First-principles data

Crystal, Space group, System, Functional, Remark, Result, measured
In4BaTe7, Pc, "start: r²SCAN, carriers: electrons", "G0W0@r²SCAN, with spin-orbit coupling where it matters, at 300 K", -, electron DOS effective mass (G0W0) 0.42 m_0, -
B8O (010) surface, Cm, -, r2SCAN, -, surface energy 2.79 J/m2, -
YTaB4, Pbam, no spin, r2SCAN, -, atomic volume 10.9 Å3/atom, -
Fe2MoB4, Immm, "wavelength: 633, thickness: 10", r2SCAN, -, b* value 2; CIELAB chroma C*_ab 2; solar absorptivity of a planar surface 44 %; light transmittance τ_v of a layer of thickness 10 nm under daylight illumination 19 %, -
Ni7SbAs2, P6_3cm, element: Sb, "r²SCAN+rVV10, harmonic", -, square root of the one-axis MSD of antimony atoms at 298 K from vdW-corrected r²SCAN 0.0927 angstrom, -
Rh2BaGe2, I4/mmm, -, r2SCAN, -, incompressibility 71 GPa, -
AlGaMgTe4, I-4, -, r2SCAN, -, theoretical smallest direct gap 2.16 eV, -
cubic CeO2, -, temperature: 300, HSE06, -, c-axis κ_l at T = 300 K obtained by solving the BTE at the HSE06 level 13.39 W/(m K), thermal conductivity 12.1 W/(m K) (cubic)
ScGeTe4, Cmc21, -, HSE06+D3, -, E_form -0.59 eV per atom, -
ZrIn2Se3, P2_1/m, -, r2SCAN, -, crystal density 5.41 g cm⁻³; energy relative to competing phases 39 meV atom⁻¹; cohesive energy 3.99 eV per atom, -
Rh12Sr2Si7, P-6, -, r2SCAN, -, spectral width of the hyperbolic region 0.00 eV; CIELAB chroma C*_ab 2; CIELAB lightness 79; redness (a*) 0.00; b* value 2; lowest principal plasma energy 1.74 eV, -
IrLa, P6_3/mmc, -, "r²SCAN, for the best-conducting or the mean polarisation", above a zero of ε1 at 0.43 eV that is too damped to count, lowest plasmon energy for the electric field along the most conductive direction or averaged over directions 9.88 eV, -
ZnAg2GeS4, Pc, -, HSE06, -, theoretical smallest direct gap 2.30 eV; crystal density 4.57 g cm⁻³; energy relative to competing phases -20 meV atom⁻¹, "ZnAg2GeS4 (tetragonal): density 4.6799 g/cm³ (calculated from X-ray lattice parameters); ZnAg2GeS4 (tetragonal, I-42m): band gap 2.5 eV"
YAlC, Cmcm, (111) surface, r2SCAN, -, surface energy 0.93 J/m2, -
Al2GaP3, Cc, -, r²SCAN+rVV10, -, E_form -0.65 eV per atom, -
ordered Sb2Se1.5S1.5, P2_1/m, -, "a photodiode's simulation (drift-diffusion, with HSE06's gap and carriers and r²SCAN+rVV10's spectrum)", "for evenly absorbed light, since the calculation absorbs none", photodiode cut-off frequency 4.23 GHz; photocurrent density at saturation 7076.6 A/cm², -
Ga6Mg5, Cmmm, -, r2SCAN, -, G 25 GPa; E-modulus 65 GPa, -
wurtzite-derived Mg2SbN3, -, -, HSE06, -, theoretical smallest direct gap 2.70 eV; theoretical electronic band gap E_g with SOC included 2.70 eV, -
inverse perovskite Ba3GeO, Pnma, -, DD-r²SCANH with spin-orbit coupling, -, lowest direct band-to-band transition energy minus band gap in DD-r2SCANH 0.00 eV, -
Bi3Ag (11-23) surface, R-3m, -, r²SCAN+rVV10, perhaps lowered by a distortion, surface energy 0.56 J/m2, -
Ti7W8, P42/mnm, (101) surface, r2SCAN, -, surface energy 2.77 J/m2, -
LaBiO4, C2/c, -, HSE06, -, theoretical smallest direct gap 2.73 eV; crystal density 7.74 g cm⁻³; energy relative to competing phases 36 meV atom⁻¹, -
Y5Se7, C2/m, -, r²SCAN+rVV10, -, optical transmission window width above the lowest-energy plasmon 0.11 eV; spectral width of the hyperbolic region 0.54 eV; CIELAB chroma C*_ab 9; CIELAB lightness 52; redness (a*) -1; b* value -9, -
Ti2MgO4, Cmcm, -, r²SCAN+rVV10, -, crystal density 4.51 g cm⁻³; energy relative to competing phases 51 meV atom⁻¹; cohesive energy 6.42 eV per atom; Fermi-level density of states 0.33 per eV per atom, "Ti2MgO4 (spinel, Fd-3m): density 4.05 g/cm³ (pycnometry)"
Sc3Sb2Te, I4/mmm, (110) surface, r2SCAN, -, surface energy 0.51 J/m2, -
K2NiF4-type SnBa2O4, -, -, "strained cells' levels (r²SCAN, without spin-orbit coupling)", -, conduction-band deformation potential 5.7 eV, -
defect chalcopyrite Al2ZnTe4, -, -, HSE06, -, valence-band N_v*K* at the HSE06 level 1.4; HSE06 hole effective mass along the lightest direction 0.65 m_0; HSE06-calculated hole mass m_h along the highest-mass direction 0.67 m_0; minimum vertical separation between the two highest valence bands near the VBM (HSE06) 0.02 eV; assured hole Fermi surface complexity factor (HSE06) 1.4; assured HSE06 hole DOS effective mass 0.82 m_0, -
FeNbSb half-Heusler, -, -, "r²SCAN, of the electrons alone, at long wavelengths", -, real part of the refractive index 4.682; double refraction 0.000, -
FeCo3, Pm-3m, -, r2SCAN, -, atomic volume 11.1 Å3/atom, -
GaInBeSe4, I-4, -, r2SCAN, -, atomic volume 24.1 Å3/atom, -
Sr2SF2, P-3m1, -, r2SCAN, -, G 35 GPa; E-modulus 87 GPa, -
WFe2O6, Pbcn, -, "Meep, on r²SCAN+U with the gap of HSE06", -, ER of the wire-grid polarizer (WGP) at 365 nm 4.2 dB; transmittance of the wire-grid polariser at a wavelength of 365 nm 90 %, -